DFT results

DD-PBE0 on HSE06 geometries run on MgO (space group Fm-3m), N on O's site next to Na on Mg's site, charge -1, spin 1/2, about C4v symmetry finished: net spin on all the Mg atoms = 0.04 electrons, net spin on all the N atoms = 0.83 electrons, net spin on all the Na atoms = 0.04 electrons, net spin on all the O atoms = 0.09 electrons